At the DFT (r2SCAN) level, Fe5Ga2Si (I4/mmm) (species: H2O) shows an energy released on H2O uptake of 1.87 eV per molecule and a relative mass taken up as H2O in the first step of 1.6 %.